| crystal | space group | system | functional | remark | result |
|---|---|---|---|---|---|
| cubic Al2Sc | Fd-3m | Sc self-interstitial (Sc_i) | PBEsol | the same calculation in r2SCAN missed its lab check on diffusion in compounds; its lowest form is Sc on Al's site plus Al interstitial; a lower path may exist | migration barrier 0.57 eV; Ea of diffusion including the defect formation energy, stoichiometric compound at 300 °C 4.89 eV; migration barrier relative to the lowest metastable state along the path 0.03 eV |
| diamond-cubic germanium | Fd-3m | diffusion of interstitial K, path: the lowest for long-range travel, charge +1 | PBEsol | - | migration barrier 1.28 eV |
| MnP-type nickel monosilicide | - | vacancy-mediated Ge diffusion on the Si sublattice, path: the lowest for long-range travel along one line | r2SCAN | not checked against measurements | migration barrier 1.52 eV |
| diffusion of the Ti self-interstitial along the coincidence interface of C54 TiSi2(001) with Si-terminated 3C-SiC(111) | - | matched at 3:7 surface cells, rotated by 10.7°, SiC strained by 1.6% and 1%, with a the shortest axis and c the longest | r2SCAN | this method missed its lab check; an idealized interface; may depend on the cell's width; the defect's lowest form includes an antisite, and might come apart; a path might leave an antisite behind; not relaxed in its magnetic state | migration barrier Em, [110] direction 2.34 eV; in-plane hopping barrier perpendicular to [110] 2.34 eV; minimum migration barrier over directions, relative to the bulk value 1.26 eV; migration barrier in the easiest direction minus the bulk's, plus the segregation energy -0.89 eV |
| CoSi2 | Fm-3m | Li migration by the interstitial mechanism | PBEsol on r²SCAN geometries | not checked against measurements | 3D migration barrier 2.60 eV; transition-state solution energy of Li, highest saddle, vs. elemental bulk Li 2.36 eV |
| diffusion of the Ni vacancy along the coincidence interface of NiAl(110) with bcc Ta(110) | - | matched at 2:3 surface cells, rotated by 0°, Ta strained by 0.1% and 0.1% | PBEsol | the same calculation in r2SCAN missed its lab check; an idealized interface; may depend on the cell's width | migration barrier Em, [1-10] direction 1.97 eV; minimum migration barrier over directions, relative to the bulk value -1.33 eV; migration barrier in the easiest direction minus the bulk's, plus the segregation energy -1.31 eV |
| MoSi2 | I4/mmm | Au migration by the interstitial mechanism | r2SCAN | not checked against measurements | Em in the (001) plane 1.48 eV; Em (3D), upper bound 3.55 eV |
| zinc-blende gallium monoarsenide | - | diffusion of interstitial Cl, path: the lowest for long-range travel, charge +1 | PBEsol | - | migration barrier 1.20 eV |
| C54 titanium disilicide | Fddd | vacancy-mediated B diffusion on the Si sublattice, path: the lowest for long-range travel along one line | RPBE | not checked against measurements | migration barrier 0.78 eV |
| tetragonal TiTaN2 | I41/amd | diffusion of interstitial Co, an ordered alloy | HSE06 on r²SCAN geometries | not checked against measurements; a hybrid on so coarse a k-mesh is unreliable in a metal | activation energy for migration in the [010] direction 0.87 eV |
| cubic elemental tantalum (Ta) | Im-3m | vacancy-assisted Ti migration, on Ta's site, paired with a vacancy of Ta | optB86b-vdW on r²SCAN geometries | not checked against measurements | 3D migration barrier 0.80 eV; highest saddle-point energy for solute jumps, relative to the most stable solute–vacancy pair 0.53 eV; Eb(solute–vacancy), with Eb > 0 for attraction 0.15 eV |
| monoclinic zirconium(IV) oxide | P21/c | diffusion of interstitial Ag, path: the lowest for long-range travel, charge +1 | r2SCAN | not checked against measurements | migration barrier 2.36 eV |
| diffusion of the W self-interstitial along the (211) twin boundary in C11b WSi2 | - | - | PBEsol | not checked against measurements; the defect's lowest form includes an antisite, and might come apart; a path might leave an antisite behind; may depend on the cell's width | migration barrier Em, [1-20] direction 2.67 eV; migration barrier Em, [21-5] direction 2.67 eV; minimum migration barrier over directions, relative to the bulk value 1.10 eV; migration barrier in the easiest direction minus the bulk's, plus the segregation energy -4.80 eV |
| orthorhombic Ni5Al3 | Cmmm | paired Ni and Al vacancies, with the a axis shorter than b | r2SCAN | this method missed its lab check on diffusion in compounds; a lower path may exist | migration barrier along the a axis 1.47 eV; Qa (E_f + Em), stoichiometric crystal at 300 °C 4.08 eV; diffusion barrier along [100] with the lowest metastable state along the pathway as the energy zero 1.36 eV; migration barrier along b 1.28 eV; activation energy for diffusion along b (formation + migration), stoichiometric crystal at 300 °C 3.89 eV; migration energy along b, referenced to the lowest-energy metastable state on the migration path 1.17 eV |
| Al adatom on the CsCl-type RuAl(100) surface with Al termination | - | ideal cut, lowest-energy termination | PBEsol | the same calculation in r2SCAN missed its lab check on pure metals' adatoms; uses lower magnetic states in which it wasn't relaxed | migration barrier 0.42 eV; ΔEf + ΔEm for diffusive transport, stoichiometric crystal at 300 °C 2.45 eV |
| diffusion of the Al self-interstitial along the Σ5 (310)[001] symmetric tilt grain boundary in L12 Al3Sc | - | - | r2SCAN | not checked against measurements; may depend on the cell's width | migration barrier Em, [1-30] direction 1.91 eV; minimum migration barrier over directions, relative to the bulk value -0.05 eV; migration barrier in the easiest direction minus the bulk's, plus the segregation energy -2.37 eV |
| hexagonal zirconium (Zr) | P63/mmc | diffusion of interstitial Ag | r2SCAN | not checked against measurements; activation energies built on it missed their lab check | activation energy for migration in the [001] direction 0.31 eV; 3D migration barrier 0.33 eV |
| hexagonal elemental ruthenium (Ru) | P63/mmc | vacancy-assisted W migration, on Ru's site, paired with a vacancy of Ru | PBEsol on r²SCAN geometries | not checked against measurements | 3D migration barrier 2.42 eV; highest saddle-point energy for solute jumps, relative to the most stable solute–vacancy pair 1.84 eV; Eb(solute–vacancy), with Eb > 0 for attraction 0.01 eV |
| Ti adatom on the Si/Ti-terminated (101) surface of FeB-type TiSi | - | ideal cut, lowest-energy termination | PBEsol | the same calculation in r2SCAN missed its lab check on pure metals' adatoms; a lower path may exist; uses lower magnetic states in which it wasn't relaxed | hopping barrier along [010] 1.26 eV; activation energy for diffusion along [010] (formation + migration), stoichiometric crystal at 300 °C 1.87 eV; barrier height for migration crosswise to [010] 3.14 eV; Ea of diffusion ⊥ [010], formation energy included, stoichiometric crystal at 300 °C 3.76 eV |
| cubic wolfram (W) | Im-3m | vacancy-mediated Ge diffusion on the W sublattice, path: the lowest for long-range travel | r2SCAN | - | migration barrier 2.26 eV |
| 4H-carborundum | P63mc | diffusion of interstitial Pt, path: the lowest for long-range travel within one plane, charge 0 | r2SCAN | not checked against measurements | migration barrier 0.95 eV; activation volume for migration (positive when the barrier increases with pressure) 1.5 Å3; ∂Em/∂ε_biax in the (001) plane, tensile strain positive -11 meV/%; minimum strain derivative of the migration barrier over orientations, uniaxial stress along [100] (tensile strain positive) -74 meV/%; highest change in migration barrier per unit tensile strain over all orientations, uniaxial stress along [100] 121 meV/% |
| diffusion of the Si vacancy along the coincidence interface of tetragonal MoSi2(110) with TiN(001) | - | matched at 6:12 surface cells, rotated by 1.7°, TiN strained by 2.7% and -3.8% | r2SCAN | this method missed its lab check; an idealized interface | migration barrier Em, [-111] direction 0.71 eV; in-plane hopping barrier perpendicular to [-111] 0.71 eV; minimum migration barrier over directions, relative to the bulk value 0.13 eV; migration barrier in the easiest direction minus the bulk's, plus the segregation energy -1.90 eV |
| cubic PdAl | P213 | paired Pd and Al vacancies | PBEsol | the same calculation in r2SCAN missed its lab check on diffusion in compounds | migration barrier 0.78 eV; Ea of diffusion including the defect formation energy, stoichiometric compound at 300 °C 4.17 eV |
| TiN | Fm-3m | Ru migration by the vacancy mechanism, on N's site, paired with a vacancy of N | RPBE on r²SCAN geometries | not checked against measurements; activation energies built on it missed their lab check | 3D migration barrier 2.40 eV; highest saddle-point energy for solute jumps, relative to the most stable solute–vacancy pair 0.41 eV |